Computed values

tetragonal Ta-Nb-Mn compound Ta2Nb2Mn (space group No. 139), substitutional titanium impurity at the tantalum site, 1 of 10 replaced by r2SCAN -> mean density of states in a window of roughly ±0.4 eV centred on EF 0.891 states/eV per atom
La2Rh3CuAl4 (space group P-4m2), Pt substituting for Cu, 1 in 4 by rev-vdW-DF2 -> mean density of states in a window of roughly ±0.4 eV centred on EF 0.716 states/eV per atom
Ti5V3C4 (space group Cm), neutral C vacancy (site 4 of 4), 36-atom cell by r2SCAN -> mean density of states in a window of roughly ±0.4 eV centred on EF 0.741 states/eV per atom
tetragonal Mn-Co-Ni-Al compound MnCoNi2Al4 (space group No. 123) by r2SCAN (remark: doubtful: a missing or small moment may come from starting with too little spin, or none) -> mean density of states in a window of roughly ±0.4 eV centred on EF 0.660 states/eV per atom, ΔE_mix vs. P4/mmm MnNiAl2 and P4/mmm CoNiAl2 82.87 meV/atom
Y2Rh3Ge (space group R-3m) by HSE06 -> mean density of states in a window of roughly ±0.4 eV centred on EF 0.402 states/eV per atom
Cr3Si-type RhNb3 by LAK -> mean density of states in a window of roughly ±0.4 eV centred on EF 0.779 states/eV per atom
tetragonal zinc vanadium oxide ZnV2O4 (space group No. 141), substitutional bismuth impurity at the vanadium site, 1 of 8 replaced by LDA+U -> mean density of states in a window of roughly ±0.4 eV centred on EF 0.059 states/eV per atom, spin polarisation near the Fermi level -0.41 %, total spin moment ms of the cell 2.005 μ_B, maximum local spin moment 1.796 μ_B
rhombohedral Ta-W-Mo-Al compound TaWMo4Al2 (space group No. 166), substitutional zirconium impurity at the tantalum site, 1 of 4 replaced by PBEsol -> mean density of states in a window of roughly ±0.4 eV centred on EF 0.938 states/eV per atom
orthorhombic Nb-Au compound Nb13Au3 (space group No. 47), neutral vacant niobium site (site 4 of 6), 32-site supercell by HSE06 -> mean density of states in a window of roughly ±0.4 eV centred on EF 0.805 states/eV per atom
orthorhombic W-Mo-Cu-Al compound WMo3Cu2Al10 (space group No. 65), neutral molybdenum on the aluminum site (next to 6 Al, 2 Cu, 2 Mo and 2 W), 32-site supercell by HSE06 -> mean density of states in a window of roughly ±0.4 eV centred on EF 0.212 states/eV per atom
Li5ZnCu (space group C2) by HSE06 -> mean density of states in a window of roughly ±0.4 eV centred on EF 0.325 states/eV per atom
trigonal lithium magnesium nickel hydride Li2MgNi3H9 (space group No. 164) by HSEsol -> mean density of states in a window of roughly ±0.4 eV centred on EF 0.106 states/eV per atom